DFT results

Q: What does r²SCAN+rVV10 give for the reaction Sn-O + HF → Sn-F + H-O of one molecule with one Sn-O bond in non-crystalline ZnSnO3 (at one 2 Å bond picked for a low transition state, with the attacked Sn bonded to 5 O, and the leaving O to 2 Sn and 1 Zn at angles of 126° and 132° to the bond, before the molecule comes) (remark: a learned potential made the glass)?
A: The net charge on the attacked Sn by Bader partitioning is 2.49 e and the AIM charge on the departing oxygen atom is -1.28 e.